DFT results

HSE12 run on Ta4GaSiN2 (P-6m2), on the lattice of V4GaSiN2 finished: theoretical energy gap = 0.00 eV
HSE06 run on LaY4LiS8 (I-4) finished: theoretical energy gap = 2.81 eV
vdW-DF-C09 run on Zr3TaSi4Te4 (I4mm) finished: theoretical energy gap = 0.00 eV
HISS run on AuZn4 intermetallic (Immm, No. 71), lattice fixed to that of AuAg4 finished: theoretical energy gap = 0.00 eV
HSE06 run on Ca3InO (Pm-3m), at 2 GPa finished: theoretical energy gap = 0.00 eV
DSH run on magnesium tin oxide (MgSnO3) (R-3c, No. 167) finished: theoretical energy gap = 5.21 eV [measured: MgSnO3 (phase not stated): optical gap 3.38 eV (film, direct allowed, spray-deposited from 1:1 Mg:Sn solution, annealed at 500 C, Tauc plot)]
r2SCAN run on lithium barium titanium oxide (Li2BaTiO4) (I-42m, No. 121), uniaxial strain ε = +0.75% along [001] finished: theoretical energy gap = 5.06 eV
HSE06 run on Ag2SiSe3 (P21/c, No. 14) finished: theoretical energy gap = 1.73 eV